Within r2SCAN+U, Ba2MnO4 (space group I4/mmm, tetragonal) is found to have a cell volume per atom of 15 A^3/atom.
Within r²SCAN, Sc5S7 (space group P-1, triclinic) is found to have a cell volume per atom of 21 A^3/atom.